| Crystal | Space group | System | Theory | Remark | Result |
|---|---|---|---|---|---|
| a-InGaZnO (In:Ga:Zn = 4:1:1) | - | In atom (bonded to 4 O; 3.61 Å from the defect) at an O vacancy with one H 2.5 Å away (charge -1; as H on metal; the missing O was bonded to 4 In; the metals nearest to the vacant site are In at 1.9 Å, In at 2.0 Å, In at 2.0 Å, In at 2.4 Å and In at 3.7 Å) | DFT (r2SCAN) | not checked against measurements; a learned potential made the glass; the structure isn't a minimum in HSE06; it may ionize in a larger cell; metals trap two of the electrons, and in HSE06 such forms are almost never as stable as charge +1; includes a lasting rearrangement of the glass; without the cell's charged background, about 0.2 eV higher per unit of positive charge; with the core hole its sign may differ | initial-state In 1s binding-energy shift (relative to its element's mean in the defect-free film) 0.56 eV; initial-state In 1s binding-energy shift (relative to the same atom without the defect) -0.14 eV |
| heavily oxygen-doped GaAlAs₂ (P-4m2) with 6.25% arsenic-site substitution (1.4×10²¹ cm⁻³) | - | ordered alloy, periodic array of neutral dopants, at the undoped r2SCAN lattice, site symmetry mm2, no spin-orbit coupling | HSE06 on r2SCAN geometries | not checked against measurements; another form is close in energy, and other methods may prefer it | energy of the conduction valley at Γ relative to the band edge (undoped host) 0.049 eV; energy of the conduction valley at 0.94 of the way from Γ to M relative to the band edge (undoped host) 0.254 eV |
| barium-doped tetragonal Hf₀.₅Zr₀.₅O₂ (space group P42/nmc) with Ba on 3.12% of its cation sites and compensating vacancies on 1.56% of its O sites | - | +2% biaxial strain relative to the polar phase's (111) plane, lowest-energy orientation for this phase, one Zr₁₆Hf₁₅BaO₆₃ SQS cell | HSE06 on r2SCAN+rVV10 geometries | not checked against measurements; the tetragonal cell is distorted, and is tetragonal only on average | highest filled level relative to the polar Pca21 film's (aligned at the anions) 0.04 eV; lowest empty level relative to the polar Pca21 film's (aligned at the anions) 0.10 eV |
| tungsten on the gallium site with added hydrogen near the interface of a-SiO₂ on a-InGaZnO₄ | - | 0.3 Å from interface 1 on the amorphous InGaZnO₄ side | HISS | one site in one model; the passivant doesn't stay bonded at the defect; an unsure charge correction; its depth differs with its charge; not checked against measurements | transition level above valence band of amorphous InGaZnO4 (+4/+3) 1.96 eV |
| bare Si(100), with buckled dimers (p(2×2)) | - | band of the C-C stretch of CH3 bonded to C (mixed with the N-C stretch of CH2 bonded to C and N; the 3rd highest in wavenumber of 3 such; 2 modes per cell) at the reacting site after the step Hf(NEtMe)4 → Hf(NEtMe)3* + NEtMe*, 1.2 nm² cell | r2SCAN+rVV10 | the product may have lower forms | harmonic wavenumber of the band's lowest mode 896 cm-1; harmonic wavenumber of the band's highest mode 909 cm-1 |
| amorphous Ga-Zn-O with Ga:Zn = 1:2 | - | O vacancy holding one H (charge 0; as H on metal; the missing O was bonded to 3 Ga; nearest metals Ga at 1.7 Å, Ga at 1.9 Å, Ga at 2.3 Å, Zn at 3.4 Å and Zn at 3.7 Å) | DFT (r2SCAN) | not checked against measurements; a learned potential made the glass; it may ionize in a larger cell; this form is never the stable one in HSE06 | standard deviation of the whole ESR pattern from In, Ga and H hyperfine splittings 122.5 mT; standard deviation of the whole ESR pattern from In, Ga and H hyperfine splittings (without the nucleus that adds most) 11.7 mT; participation ratio of the spin (as a share of a cell of about 160 atoms) 0.035 |
| InP | - | tantalum at the indium position, most favourable atomic arrangement for each defect charge | DD-r2SCAN | - | relaxation volume (charge 0) -4.2 Å³; slope of the formation energy with tensile biaxial strain in the (001) plane (charge 0) 17 meV/%; slope of the formation energy with tensile strain under uniaxial stress along [110] (charge 0) 8 meV/% |
| 4H-SiC | - | defect pair of magnesium at the silicon position and boron at the carbon position, in the hh configuration (C on h, Si on h), M = 0 μB (q = +3) and 1 μB (q = +2), metastable structure at q = +2 | HSE06 + one-dimensional multiphonon theory | it has rearranged away from the named sites; the same atoms are lower as another defect; one charge is never the lowest (negative U); the repulsion is overstated; such values missed their lab check badly, and real capture can be far faster | direct multiphonon capture cross-section at 300 K (hole capture at charge +2) 3.4e-22 cm²; direct multiphonon capture cross-section at 150 K (hole capture at charge +2) 6.6e-24 cm²; direct multiphonon capture cross-section at 450 K (hole capture at charge +2) 3.5e-21 cm²; direct multiphonon capture coefficient at 300 K (hole capture at charge +2) 3.1e-15 cm³/s; activation energy of the capture cross-section near 300 K (hole capture at charge +2) 0.15 eV |
| the gas-phase protolysis HfF4 + (CH3)2NNH2 → Hf(CH3N(CH3)NH)F3 + HF | - | - | collision-limit rate theory on PBE0-D3(BJ)//ωB97X-D3(BJ) | the same calculation in ωB97M-V missed its lab check on rates; no saddle was found, and the real rate may be far lower | log10 of an upper bound on the rate constant in cm³ molecule⁻¹ s⁻¹ (100 °C, high-pressure limit) -17.4; log10 of an upper bound on the rate constant in cm³ molecule⁻¹ s⁻¹ (200 °C, high-pressure limit) -15.9; log10 of an upper bound on the rate constant in cm³ molecule⁻¹ s⁻¹ (300 °C, high-pressure limit) -14.9; log10 of an upper bound on the rate constant in cm³ molecule⁻¹ s⁻¹ (400 °C, high-pressure limit) -14.2 |
| wurtzite ZnO | P63mc | In on Zn's site next to N on O's site, in its lowest form at each charge | HSEsol | not checked against measurements | lowest principal value of the elastic dipole (positive if it expands the crystal) (charge +1, Fermi level at the valence band top) 5.9 eV; middle principal value of the elastic dipole (positive if it expands the crystal) (charge +1, Fermi level at the valence band top) 10.6 eV; highest principal value of the elastic dipole (positive if it expands the crystal) (charge +1, Fermi level at the valence band top) 11.2 eV |
| inward hopping of C at the Al termination of NiAl(100) | - | 1.5 carbon atoms nm⁻², surface to subsurface (depth ≤ 2.15 Å), most stable site in each region | BEEF-vdW + harmonic transition-state theory on rescaled rev-vdW-DF2 geometries and vibrations | not checked against measurements; the saddle leads to a state with a displaced host atom | log10 of the rate constant in s⁻¹ (200 °C) -10.1; log10 of the rate constant in s⁻¹ (300 °C) -6.0; log10 of the rate constant in s⁻¹ (400 °C) -3.1 |
| AlN | - | antimony at the nitrogen position, charge -1, spin 1/2, about Cs symmetry, nucleus: Sb with 4 Al at 2.36 to 2.41 Å, part of the defect, 2.41 Å from the atom with the most spin | PBEsol on HSE06 geometries | the sign means little, as η is near 1 | quadrupole coupling eQVzz/h of ¹²¹Sb -62.3 MHz |
| gaseous Ge(OMe) | - | name: methoxogermanium | G0W0@ωB97X-D3(BJ)//ωB97X-D3(BJ) | not checked against measurements | binding energy of occupied level 1 (counted from the highest, with levels of like energy grouped) 7.0 eV; binding energy of occupied level 2 (counted from the highest, with levels of like energy grouped) 10.7 eV; binding energy of occupied level 3 (counted from the highest, with levels of like energy grouped) 11.1 eV; binding energy of occupied level 4 (counted from the highest, with levels of like energy grouped) 12.8 eV; binding energy of occupied level 5 (counted from the highest, with levels of like energy grouped) 13.4 eV; binding energy of occupied level 6 (counted from the highest, with levels of like energy grouped) 15.4 eV |
| a-InGaZnO (In:Ga:Zn = 4:2:3) | - | O atom (bonded to 2 In and 2 Ga; 3.08 Å from the defect) at an O vacancy with one H 2.7 Å away (charge -1; as H on metal; the missing O was bonded to 1 In, 1 Ga and 1 Zn; the metals nearest to the vacant site are Zn at 1.8 Å, In at 1.8 Å, In at 2.8 Å, In at 2.9 Å and Ga at 3.1 Å) | DFT (r2SCAN) | not checked against measurements; a learned potential made the glass; metals trap two of the electrons, and in HSE06 such forms are almost never as stable as charge +1; without the cell's charged background, about 0.2 eV higher per unit of positive charge; with the core hole its sign may differ | initial-state O 1s binding-energy shift (relative to its element's mean in the defect-free film) 0.68 eV; initial-state O 1s binding-energy shift (relative to the same atom without the defect) 0.12 eV |
| anatase (TiO₂) | - | germanium at the titanium position, total magnetic moment 1 μB for q = +1 and 0 μB for q = 0 | DFT (r2SCAN) | one charge would lose its carrier to a band; such values missed their lab check | effective phonon energy (charge +1, along the +1/0 configuration coordinate) 31 meV; relaxation energy (charge 0, from the geometry of charge +1) 1.03 eV; Huang Rhys factor (charge 0, from the geometry of charge +1) 19; effective phonon energy (charge 0, along the +1/0 configuration coordinate) 47 meV; emission width at 0 K (electron capture at charge +1) 0.62 eV |
| AlH(CH₃)₂* → AlH(CH₃)* + CH₃* on Al/Rh-terminated RhAl(110) with 15.8 Rh/nm² preadsorbed | - | slab area 1.01 × 10⁻¹⁴ cm² per cell | harmonic transition-state theory on rev-vdW-DF2 | this method missed its lab check on clean surfaces' barriers; a bond is so stretched that an adsorbate may be little more than its pieces; a pose with a barely broken bond is lower; an adsorbed state may be short-lived; it may split as it lands; the barrier may be far too high, as the top wasn't joined to the reactant; no saddle, as the path falls straight to the products | log10 of the forward rate constant in s⁻¹ (200 °C) 9.2; log10 of the forward rate constant in s⁻¹ (300 °C) 9.6; log10 of the forward rate constant in s⁻¹ (400 °C) 10.0 |
| TaC | Fm3̄m | hafnium at the tantalum position | RPBE on r2SCAN geometries | not checked against measurements | solution energy (against bulk Hf and bulk Ta) -0.84 eV |
| low quartz (SiO₂) | - | defect pair of zirconium at the silicon position and sulfur at the oxygen position, net spin moment: 0 μB for charge +2, 1 μB for charge +1, metastable defect configuration for charge +2 | DFT (r2SCAN) | it has rearranged away from the named sites; one vibration describes it poorly; from an extrapolated curve; such barriers missed their lab check, and real ones can be far lower | classical capture barrier from the configuration-coordinate curves (electron capture at charge +2) 1.81 eV |
| dissociation of BH₂OCH(CH₂N(CH₃)₂)(CH₃)* into dmap* and BH₂* on the Ni(111) surface | - | dmap: 1-dimethylamino-2-propoxide | rev-vdW-DF2 | this method missed its lab check; a lower, chelated state may have been missed | activation barrier from the adsorbed reactant 1.08 eV |
| beta-Ga₂O₃ | - | cadmium at the gallium position, charge 0, spin 1/2, on the Ga site with 6 O at a mean 2.00 Å, about C1 symmetry, nucleus: O with 2 Ga at 1.80 to 1.81 Å and 1 Cd at 2.11 Å, 3.19 Å from the atom with the most spin | r2SCAN on HSE06 geometries | in a test radical the isotropic part was over 25% off the all-electron value | isotropic ¹⁷O hyperfine coupling a -8.47 MHz; axial ¹⁷O hyperfine coupling b (A∥ = a + 2b) -6.98 MHz |
| the gas-phase ligand exchange HfHF3 + BH3 → HfH2F2 + BH2F | - | - | r2SCAN-D4//ωB97X-D3(BJ) | not checked against measurements | reaction enthalpy at 298 K 85.9 kJ/mol |
| initially unpassivated rhodium (100) surface with fluorine adsorbed to an areal density of 7.0 atoms/nm² | - | reaction 1/2 F2(g) → F(surface), periodic surface cell, 1.15 nm² in area | RPBE//r2SCAN+rVV10 | r2SCAN+rVV10 missed its lab check | mean reaction energy (from zero up to this coverage) -2.43 eV; mean reaction energy (from 3.5 per nm² up to this coverage) -2.39 eV |
| clean Ir(111) surface | - | C atom (in C2H6N; bonded to 3 H and N; one of 4 alike) of the adsorbed product of the step Ti(NMe2)3* → Ti(NMe2)2* + NMe2* (earlier: Ti(NMe2)4 dissociates at its bond to NMe2), coverage = 0.98/nm2 | r2SCAN ΔSCF on r2SCAN+rVV10 geometries | not checked against measurements; the product may have lower forms | core-level C 1s binding-energy shift (relative to C bonded to 3 H and N in gaseous Ti(NMe2)4, a mean over 8 such atoms, after adding the adsorbate-free surface's work function) -0.43 eV; initial-state part of the C 1s shift (relative to C bonded to 3 H and N in gaseous Ti(NMe2)4, a mean over 8 such atoms, after adding the adsorbate-free surface's work function) 1.96 eV; final-state (screening) part of the C 1s shift (relative to C bonded to 3 H and N in gaseous Ti(NMe2)4, a mean over 8 such atoms, after adding the adsorbate-free surface's work function) -2.39 eV |
| amorphous In-Ga-Zn oxide (In:Ga:Zn = 10:1:1) | - | O atom (bonded to 3 In at 1.97 to 2.20 Å), defect-free, quenched sample 5 | DFT (r2SCAN) | such values missed their lab check; a learned potential made the glass | quadrupole coupling C_Q of ¹⁷O 3.73 MHz; field-gradient asymmetry η 0.64 |